{"compound": "anatase TiO2 supercell of 8 formula units with 1 La and 1 Ta substituting for Ti", "system": "minimum-energy configuration among those examined, no residual stress, sp. gr. P1, anatase parent-cell axes (a ≤ b), monodomain at constant strain and 0 K", "method": "DFT-PBEsol", "remark": "the same calculation in r2SCAN+rVV10 missed its lab check; the cell is polar, so this may be a frozen ferroelectric's response", "ΔD/(ε0 ΔE) along a between E = ±1 MV/cm": 50.8, "electric-field-induced polarisation at 1 MV/cm along the stiffer of the ±a directions [μC/cm²]": 4.39, "dielectric energy density under 1 MV/cm applied in the less polarizable sense along a [J/cm³]": 2.16, "ΔPa at E = 1 MV/cm (softer polarity) [μC/cm²]": 4.43, "energy stored per unit volume at 1 MV/cm along a, in the more easily polarised sense [J/cm³]": 2.21}
{"compound": "Mg-substituted perovskite SrTiO3 (1 Mg on Sr sites per 4 formula units)", "system": "stress-free, space group Pm, pseudocubic axes a ≤ b ≤ c, single domain at 0 K and fixed strain", "method": "DFT (LDA)", "remark": "the same calculation in r2SCAN+rVV10 missed its lab check; the cell is polar, so this may be a frozen ferroelectric's response; omits the quantum motion that keeps real SrTiO3 non-polar", "relative permittivity εr in the b direction from the D–E chord between ±1 MV/cm": 87.4, "field-induced polarization along b at 1 MV/cm [μC/cm²]": 7.65, "stored energy density at 1 MV/cm along the b axis [J/cm³]": 3.66}
{"compound": "rutile-type TiO2 with 1 Al and 1 V substituted on the Ti sublattice per 16-formula-unit cell", "system": "most stable arrangement identified, unstressed, Cm (No. 8), ideal rutile frame with a ≤ b, mechanically clamped monodomain at 0 K", "method": "DFT-PBEsol", "remark": "the same calculation in r2SCAN+rVV10 missed its lab check; the cell is polar, so this may be a frozen ferroelectric's response; undoped rutile TiO2 comes out much too soft", "εr along c between E = −1 and +1 MV/cm": 220, "change in c-axis polarization on applying 1 MV/cm along c with the stiffer polarity [μC/cm²]": 17.80, "electrostatic energy density stored under a c-axis field of 1 MV/cm in the stiffer sense [J/cm³]": 7.21, "induced polarization at 1 MV/cm in the softer direction along the c axis [μC/cm²]": 20.97, "energy storage density at 1 MV/cm in the softer direction along the c axis [J/cm³]": 8.74}
{"compound": "perovskite CaTiO3 with 1 Ge for Ti in 8 formula units", "system": "stress-free, space group P-1, pseudocubic axes a ≤ b ≤ c, single domain at 0 K and fixed strain", "method": "DFT (LDA)", "remark": "the same calculation in r2SCAN+rVV10 missed its lab check; r2SCAN+rVV10 overestimates undoped CaTiO3's permittivity", "εr along c between E = −1 and +1 MV/cm": 105, "induced dipole moment per unit volume along c in a 1 MV/cm field [μC/cm²]": 9.19, "c-axis energy storage density (ESD) at 1 MV/cm [J/cm³]": 4.19}
{"compound": "perovskite-type SrTiO3", "system": "(001) film at 0% biaxial strain, space group Cc, pseudocubic axes a ≤ b, single domain at 0 K and fixed strain", "method": "r²SCAN+rVV10 with PBEsol's Born charges and ε∞", "remark": "this method missed its lab check; functionals disagree on how polar it is; seems to include a switch that may be irreversible; the cell is polar, so this may be a frozen ferroelectric's response; its symmetry isn't settled; omits the quantum motion that keeps real SrTiO3 non-polar", "ΔD/(ε0 ΔE) normal to the film between E = ±1 MV/cm": 247, "out-of-plane induced polarization at 1 MV/cm (stiffer sense) [μC/cm²]": 13.50, "dielectric energy storage density under 1 MV/cm perpendicular to the film for the stiffer field sign [J/cm³]": 4.90}
{"compound": "Mg-substituted perovskite BaTiO3 (1 Mg on Ba sites per 8 formula units)", "system": "monodomain P4mm crystal, stress-free lattice, a ≤ b ≤ c in the pseudocubic frame, fixed-strain values at 0 K", "method": "r²SCAN+rVV10 with PBEsol's Born charges and ε∞", "remark": "this method missed its lab check; the cell is polar, so this may be a frozen ferroelectric's response", "relative permittivity εr in the b direction from the D–E chord between ±1 MV/cm": 116, "field-induced polarization along b at 1 MV/cm [μC/cm²]": 10.18, "stored energy density at 1 MV/cm along the b axis [J/cm³]": 4.36}
{"compound": "(Be, H) co-doped rutile TiO2 (1 Ti-site Be and 2 interstitial H in 16 f.u.)", "system": "lowest-energy configuration found, relaxed to zero stress, space group P1, ideal rutile axes with a ≤ b, single domain at 0 K and constant strain", "method": "DFT (LDA)", "remark": "the same calculation in r2SCAN+rVV10 missed its lab check; the rutile cell is partly reconstructed; the rutile cell can't hold a distortion that may lower it; the cell is polar, so this may be a frozen ferroelectric's response; undoped rutile TiO2 comes out much too soft", "εr along c between E = −1 and +1 MV/cm": 153, "change in c-axis polarization on applying 1 MV/cm along c with the stiffer polarity [μC/cm²]": 13.13, "electrostatic energy density stored under a c-axis field of 1 MV/cm in the stiffer sense [J/cm³]": 6.26, "induced polarization at 1 MV/cm in the softer direction along the c axis [μC/cm²]": 13.74, "energy storage density at 1 MV/cm in the softer direction along the c axis [J/cm³]": 6.60}
{"compound": "Al-doped rutile TiO2 with 2 Al replacing Ti and 1 O vacancy per 16 formula units", "system": "most stable configuration found, (100)-oriented film, +2% in-plane biaxial strain, P1 symmetry, axes of the ideal rutile cell, monodomain at 0 K and fixed strain", "method": "DFT (LDA)", "remark": "the same calculation in r2SCAN+rVV10 missed its lab check; the rutile cell can't hold a distortion that may lower it; the cell is polar, so this may be a frozen ferroelectric's response; undoped rutile TiO2 comes out much too soft", "ΔD/(ε0 ΔE) normal to the film between E = ±1 MV/cm": 75.6, "out-of-plane induced polarization at 1 MV/cm (stiffer sense) [μC/cm²]": 6.47, "dielectric energy storage density under 1 MV/cm perpendicular to the film for the stiffer field sign [J/cm³]": 3.21}
{"compound": "TiO2:Te (rutile, 1 Te_Ti in 16 f.u.)", "system": "stress-free, space group Cm, the ideal rutile cell's axes a ≤ b, single domain at 0 K and fixed strain", "method": "DFT-PBEsol", "remark": "the same calculation in r2SCAN+rVV10 missed its lab check; functionals disagree on how polar it is; seems to include a switch that may be irreversible; the cell is polar, so this may be a frozen ferroelectric's response; undoped rutile TiO2 comes out much too soft", "εr along c between E = −1 and +1 MV/cm": 414, "change in c-axis polarization on applying 1 MV/cm along c with the stiffer polarity [μC/cm²]": 21.89, "electrostatic energy density stored under a c-axis field of 1 MV/cm in the stiffer sense [J/cm³]": 8.79, "induced polarization at 1 MV/cm in the softer direction along the c axis [μC/cm²]": 51.17, "energy storage density at 1 MV/cm in the softer direction along the c axis [J/cm³]": 9.09}
{"compound": "(001) superlattice composed of the perovskites SrTiO3 and SrZrO3", "system": "1 and 1 cation planes in turn, stress-free, space group Pc, pseudocubic axes a ≤ b, single domain at 0 K and fixed strain", "method": "DFT (LDA)", "remark": "the same calculation in r2SCAN+rVV10 missed its lab check; the cell is polar, so this may be a frozen ferroelectric's response; its symmetry isn't settled; omits the quantum motion that keeps real SrTiO3 non-polar", "dielectric constant κ normal to the layers, averaged over the field range ±1 MV/cm": 53.6, "polarization induced by 1 MV/cm (normal to the layers, in the stiffer sense) [μC/cm²]": 4.60, "energy density stored at 1 MV/cm (normal to the layers, in the stiffer sense) [J/cm³]": 2.31, "polarization induced by 1 MV/cm (normal to the layers, in the softer sense) [μC/cm²]": 4.71, "energy density stored at 1 MV/cm (normal to the layers, in the softer sense) [J/cm³]": 2.37}
{"compound": "a (110) superlattice of perovskite SrTiO3 and BaTiO3", "system": "3 and 1 cation planes in turn, stress-free, space group Pm, pseudocubic axes a ≤ b, single domain at 0 K and fixed strain", "method": "DFT-PBEsol", "remark": "the same calculation in r2SCAN+rVV10 missed its lab check; functionals disagree on how polar it is; seems to include a switch that may be irreversible; the cell is polar, so this may be a frozen ferroelectric's response; its symmetry isn't settled; omits the quantum motion that keeps real SrTiO3 non-polar", "dielectric constant κ normal to the layers, averaged over the field range ±1 MV/cm": 346, "induced polarization perpendicular to the layers at E = 1 MV/cm [μC/cm²]": 30.54, "stored energy density at an out-of-plane field of 1 MV/cm [J/cm³]": 4.54}
{"compound": "TiO2:Si (rutile, 1 Si_Ti in 16 f.u.)", "system": "stress-free, space group Fmmm, the ideal rutile cell's axes a ≤ b, single domain at 0 K and fixed strain", "method": "r²SCAN+rVV10 with PBEsol's Born charges and ε∞", "remark": "this method missed its lab check; functionals disagree on whether it's polar; undoped rutile TiO2 comes out much too soft", "εr along c between E = −1 and +1 MV/cm": 211, "induced dipole moment per unit volume along c in a 1 MV/cm field [μC/cm²]": 18.63, "c-axis energy storage density (ESD) at 1 MV/cm [J/cm³]": 7.86}
{"compound": "anatase polymorph of TiO2 with substitution of 1 Ti by Be and 2 O by F in every 16 formula units", "system": "minimum-energy configuration among those examined, no residual stress, sp. gr. P1, anatase parent-cell axes (a ≤ b), monodomain at constant strain and 0 K", "method": "r²SCAN+rVV10 with PBEsol's Born charges and ε∞", "remark": "this method missed its lab check; the cell is polar, so this may be a frozen ferroelectric's response", "relative permittivity εr in the b direction from the D–E chord between ±1 MV/cm": 54.8, "polarisation response to a 1 MV/cm field along b, in the less polarisable sense [μC/cm²]": 4.76, "energy storage density at 1 MV/cm along b, in the stiffer direction [J/cm³]": 2.36, "field-induced polarization at 1 MV/cm along b in the softer sense [μC/cm²]": 4.77, "b-axis energy storage density (ESD) at 1 MV/cm in the softer sense [J/cm³]": 2.38}
{"compound": "Ga-substituted anatase TiO2 with 2 Ga on the Ti sublattice and 1 vacancy on the O sublattice per 12 f.u.", "system": "stress-free C2/m cell, most stable atomic arrangement found, axes from the ideal anatase lattice (a ≤ b), evaluated for a single domain at 0 K with strain clamped", "method": "DFT (LDA)", "remark": "the same calculation in r2SCAN+rVV10 missed its lab check", "relative permittivity εr in the b direction from the D–E chord between ±1 MV/cm": 35.5, "field-induced polarization along b at 1 MV/cm [μC/cm²]": 3.05, "stored energy density at 1 MV/cm along the b axis [J/cm³]": 1.52}
{"compound": "TiO2/GeO2 superlattice (rutile phase, (100) stacking)", "system": "2 and 1 cation planes in turn, stress-free, space group Pnnm, the ideal rutile cell's axes, single domain at 0 K and fixed strain", "method": "r²SCAN+rVV10 with PBEsol's Born charges and ε∞", "remark": "this method missed its lab check; undoped rutile TiO2 comes out much too soft", "dielectric constant κ normal to the layers, averaged over the field range ±1 MV/cm": 36.0, "induced polarization perpendicular to the layers at E = 1 MV/cm [μC/cm²]": 3.10, "stored energy density at an out-of-plane field of 1 MV/cm [J/cm³]": 1.55}
{"compound": "perovskite-type SrHfO3", "system": "(001) thin film at a biaxial misfit strain of +3%, Pnma symmetry, a ≤ b in pseudocubic notation, single-domain state at 0 K, mechanically clamped", "method": "DFT (LDA)", "remark": "not checked against measurements", "ΔD/(ε0 ΔE) normal to the film between E = ±1 MV/cm": 25.5, "induced OOP polarization at a bias field of 1 MV/cm [μC/cm²]": 2.17, "stored energy density at an out-of-plane field of 1 MV/cm [J/cm³]": 1.08}
{"compound": "RP Ca3Ti2O7", "system": "stress-free, space group Cmc21, the ideal Ruddlesden-Popper cell's axes a ≤ b, single domain at 0 K and fixed strain", "method": "DFT (LDA)", "remark": "the same calculation in r2SCAN+rVV10 missed its lab check; the cell is polar, so this may be a frozen ferroelectric's response", "relative permittivity εr in the b direction from the D–E chord between ±1 MV/cm": 76.1, "polarisation response to a 1 MV/cm field along b, in the less polarisable sense [μC/cm²]": 5.67, "energy storage density at 1 MV/cm along b, in the stiffer direction [J/cm³]": 2.69, "field-induced polarization at 1 MV/cm along b in the softer sense [μC/cm²]": 7.63, "b-axis energy storage density (ESD) at 1 MV/cm in the softer sense [J/cm³]": 3.95}
{"compound": "Pb-doped rutile TiO2 with 1 Pb replacing Ti and 1 O vacancy per 12 formula units", "system": "lowest arrangement found, stress-free, space group Pm, the ideal rutile cell's axes a ≤ b, single domain at 0 K and fixed strain", "method": "DFT-PBEsol", "remark": "the same calculation in r2SCAN+rVV10 missed its lab check; the rutile cell is partly reconstructed; the rutile cell can't hold a distortion that may lower it; seems to include a switch that may be irreversible; the cell is polar, so this may be a frozen ferroelectric's response; undoped rutile TiO2 comes out much too soft", "εr along c between E = −1 and +1 MV/cm": 218, "change in c-axis polarization on applying 1 MV/cm along c with the stiffer polarity [μC/cm²]": 15.38, "electrostatic energy density stored under a c-axis field of 1 MV/cm in the stiffer sense [J/cm³]": 7.62, "induced polarization at 1 MV/cm in the softer direction along the c axis [μC/cm²]": 23.10, "energy storage density at 1 MV/cm in the softer direction along the c axis [J/cm³]": 9.45}
{"compound": "a (111) superlattice of perovskite SrTiO3 and CaTiO3", "system": "3 and 1 cation planes in turn, stress-free, space group P1, pseudocubic axes a ≤ b ≤ c, single domain at 0 K and fixed strain", "method": "DFT (LDA)", "remark": "the same calculation in r2SCAN+rVV10 missed its lab check; functionals disagree on how polar it is; seems to include a switch that may be irreversible; the cell is polar, so this may be a frozen ferroelectric's response; its symmetry isn't settled; omits the quantum motion that keeps real SrTiO3 non-polar", "dielectric constant κ normal to the layers, averaged over the field range ±1 MV/cm": 332, "polarization induced by 1 MV/cm (normal to the layers, in the stiffer sense) [μC/cm²]": 16.86, "energy density stored at 1 MV/cm (normal to the layers, in the stiffer sense) [J/cm³]": 7.65, "polarization induced by 1 MV/cm (normal to the layers, in the softer sense) [μC/cm²]": 41.80, "energy density stored at 1 MV/cm (normal to the layers, in the softer sense) [J/cm³]": 13.04}
{"compound": "rutile modification of TiO2", "system": "(101) film at -1% biaxial strain, space group P21/c, the ideal rutile cell's axes, single domain at 0 K and fixed strain", "method": "DFT-PBEsol", "remark": "the same calculation in r2SCAN+rVV10 missed its lab check; undoped rutile TiO2 comes out much too soft", "ΔD/(ε0 ΔE) normal to the film between E = ±1 MV/cm": 329, "induced OOP polarization at a bias field of 1 MV/cm [μC/cm²]": 29.02, "stored energy density at an out-of-plane field of 1 MV/cm [J/cm³]": 10.47}
{"compound": "TiO2/SnO2 superlattice (rutile phase, (110) stacking)", "system": "3 and 1 cation planes in turn, stress-free, space group P1, the ideal rutile cell's axes a ≤ b, single domain at 0 K and fixed strain", "method": "DFT-PBEsol", "remark": "the same calculation in r2SCAN+rVV10 missed its lab check; the rutile cell can't hold a distortion that may lower it; the cell is polar, so this may be a frozen ferroelectric's response; undoped rutile TiO2 comes out much too soft", "dielectric constant κ normal to the layers, averaged over the field range ±1 MV/cm": 47.5, "polarization induced by 1 MV/cm (normal to the layers, in the stiffer sense) [μC/cm²]": 4.11, "energy density stored at 1 MV/cm (normal to the layers, in the stiffer sense) [J/cm³]": 2.05, "polarization induced by 1 MV/cm (normal to the layers, in the softer sense) [μC/cm²]": 4.12, "energy density stored at 1 MV/cm (normal to the layers, in the softer sense) [J/cm³]": 2.05}
{"compound": "perovskite-type NdInO3", "system": "stress-free Pnma structure, pseudocubic axes a ≤ b ≤ c, single domain, 0 K, constant strain", "method": "DFT (LDA)", "remark": "not checked against measurements", "ΔD/(ε0 ΔE) along a between E = ±1 MV/cm": 23.8, "field-induced polarization along a at 1 MV/cm [μC/cm²]": 2.02, "energy stored per unit volume at 1 MV/cm in the a direction [J/cm³]": 1.00}
{"compound": "TiO2:Hf (rutile, 1 Hf_Ti in 8 f.u.)", "system": "monodomain P1 film, (101) orientation, epitaxially clamped to MoO2, axes of the rutile aristotype, constant-strain response at 0 K", "method": "DFT-PBEsol", "remark": "the same calculation in r2SCAN+rVV10 missed its lab check; for one orientation of the dopants; the cell is polar, so this may be a frozen ferroelectric's response; undoped rutile TiO2 comes out much too soft", "ΔD/(ε0 ΔE) normal to the film between E = ±1 MV/cm": 164, "out-of-plane induced polarization at 1 MV/cm (stiffer sense) [μC/cm²]": 13.31, "dielectric energy storage density under 1 MV/cm perpendicular to the film for the stiffer field sign [J/cm³]": 6.50}
{"compound": "defective BaTiO3 in the perovskite structure with 1 O vacancy and 2 Ti-site Ga per 8 f.u.", "system": "lowest arrangement found, stress-free, space group P4mm, pseudocubic axes a ≤ b ≤ c, single domain at 0 K and fixed strain", "method": "DFT-PBEsol", "remark": "the same calculation in r2SCAN+rVV10 missed its lab check; the cell is polar, so this may be a frozen ferroelectric's response", "relative permittivity εr in the b direction from the D–E chord between ±1 MV/cm": 117, "field-induced polarization along b at 1 MV/cm [μC/cm²]": 10.23, "stored energy density at 1 MV/cm along the b axis [J/cm³]": 3.54}
{"compound": "(Sr, H) co-doped rutile TiO2 (1 Ti-site Sr and 2 interstitial H in 8 f.u.)", "system": "most stable arrangement identified, unstressed, Cm (No. 8), ideal rutile frame with a ≤ b, mechanically clamped monodomain at 0 K", "method": "DFT (LDA)", "remark": "the same calculation in r2SCAN+rVV10 missed its lab check; the rutile cell is partly reconstructed; functionals disagree on how polar it is; one mode may be slightly unstable; undoped rutile TiO2 comes out much too soft", "relative permittivity εr in the b direction from the D–E chord between ±1 MV/cm": 55.1, "polarisation response to a 1 MV/cm field along b, in the less polarisable sense [μC/cm²]": 4.73, "energy storage density at 1 MV/cm along b, in the stiffer direction [J/cm³]": 2.34, "field-induced polarization at 1 MV/cm along b in the softer sense [μC/cm²]": 4.84, "b-axis energy storage density (ESD) at 1 MV/cm in the softer sense [J/cm³]": 2.42}
{"compound": "rutile TiO2", "system": "(111) film strained 25% of the way to the lattice of RuO2, space group Imma, the ideal rutile cell's axes a ≤ b, single domain at 0 K and fixed strain", "method": "DFT-PBEsol", "remark": "the same calculation in r2SCAN+rVV10 missed its lab check; undoped rutile TiO2 comes out much too soft", "ΔD/(ε0 ΔE) normal to the film between E = ±1 MV/cm": 338, "induced OOP polarization at a bias field of 1 MV/cm [μC/cm²]": 29.83, "stored energy density at an out-of-plane field of 1 MV/cm [J/cm³]": 11.36}
{"compound": "rock-salt MgO with 2 Be for Mg in 16 formula units", "system": "one quasi-random cell, (001) film at 0% biaxial strain, space group Cm, pseudocubic axes a ≤ b, single domain at 0 K and fixed strain", "method": "r²SCAN+rVV10 with PBEsol's Born charges and ε∞", "remark": "not checked against measurements; r2SCAN+rVV10 misses the rise in permittivity seen in real (Be,Mg)O films", "ΔD/(ε0 ΔE) normal to the film between E = ±1 MV/cm": 9.45, "out-of-plane induced polarization at 1 MV/cm (stiffer sense) [μC/cm²]": 0.75, "dielectric energy storage density under 1 MV/cm perpendicular to the film for the stiffer field sign [J/cm³]": 0.37}
{"compound": "(001) superlattice composed of the perovskites SrTiO3 and BaZrO3", "system": "3 and 1 cation planes in turn, stress-free, space group Pc, pseudocubic axes a ≤ b, single domain at 0 K and fixed strain", "method": "DFT (LDA)", "remark": "the same calculation in r2SCAN+rVV10 missed its lab check; the cell is polar, so this may be a frozen ferroelectric's response; omits the quantum motion that keeps real SrTiO3 non-polar", "dielectric constant κ normal to the layers, averaged over the field range ±1 MV/cm": 78.7, "polarization induced by 1 MV/cm (normal to the layers, in the stiffer sense) [μC/cm²]": 6.24, "energy density stored at 1 MV/cm (normal to the layers, in the stiffer sense) [J/cm³]": 3.02, "polarization induced by 1 MV/cm (normal to the layers, in the softer sense) [μC/cm²]": 7.51, "energy density stored at 1 MV/cm (normal to the layers, in the softer sense) [J/cm³]": 3.81}
{"compound": "anatase-phase TiO2 with 1 Ba substituted for Ti and 2 H inserted interstitially in a cell of 16 formula units", "system": "minimum-energy configuration among those examined, no residual stress, sp. gr. C2, anatase parent-cell axes (a ≤ b), monodomain at constant strain and 0 K", "method": "DFT (LDA)", "remark": "the same calculation in r2SCAN+rVV10 missed its lab check", "relative permittivity εr in the b direction from the D–E chord between ±1 MV/cm": 37.8, "polarisation response to a 1 MV/cm field along b, in the less polarisable sense [μC/cm²]": 3.26, "energy storage density at 1 MV/cm along b, in the stiffer direction [J/cm³]": 1.63, "field-induced polarization at 1 MV/cm along b in the softer sense [μC/cm²]": 3.27, "b-axis energy storage density (ESD) at 1 MV/cm in the softer sense [J/cm³]": 1.63}
{"compound": "TiO2/SnO2 superlattice (rutile phase, (001) stacking)", "system": "2/2 periodicity in cation planes, lattice fixed at its zero-stress parameters, space group P-421m, directions as in ideal rutile with a ≤ b, single domain at T = 0 K", "method": "r²SCAN+rVV10 with PBEsol's Born charges and ε∞", "remark": "this method missed its lab check; undoped rutile TiO2 comes out much too soft", "dielectric constant κ normal to the layers, averaged over the field range ±1 MV/cm": 25.0, "induced polarization perpendicular to the layers at E = 1 MV/cm [μC/cm²]": 2.13, "stored energy density at an out-of-plane field of 1 MV/cm [J/cm³]": 1.06}
{"compound": "anatase TiO2 supercell of 8 formula units with 1 Zn and 2 Sb substituting for Ti", "system": "minimum-energy configuration among those examined, no residual stress, sp. gr. P2, anatase parent-cell axes (a ≤ b), monodomain at constant strain and 0 K", "method": "r²SCAN+rVV10 with PBEsol's Born charges and ε∞", "remark": "this method missed its lab check", "relative permittivity εr in the b direction from the D–E chord between ±1 MV/cm": 30.2, "polarisation response to a 1 MV/cm field along b, in the less polarisable sense [μC/cm²]": 2.57, "energy storage density at 1 MV/cm along b, in the stiffer direction [J/cm³]": 1.28, "field-induced polarization at 1 MV/cm along b in the softer sense [μC/cm²]": 2.59, "b-axis energy storage density (ESD) at 1 MV/cm in the softer sense [J/cm³]": 1.28}
{"compound": "Ca-substituted perovskite SrTiO3 (5 Ca on Sr sites per 8 formula units)", "system": "one quasi-random cell, stress-free, space group Pm, pseudocubic axes a ≤ b ≤ c, single domain at 0 K and fixed strain", "method": "DFT-PBEsol", "remark": "the same calculation in r2SCAN+rVV10 missed its lab check; the perovskite cell's tilts and polarity may come from its cation order; the cell is polar, so this may be a frozen ferroelectric's response; omits the quantum motion that keeps real SrTiO3 non-polar", "ΔD/(ε0 ΔE) along a between E = ±1 MV/cm": 201, "field-induced polarization along a at 1 MV/cm [μC/cm²]": 17.71, "energy stored per unit volume at 1 MV/cm in the a direction [J/cm³]": 6.40}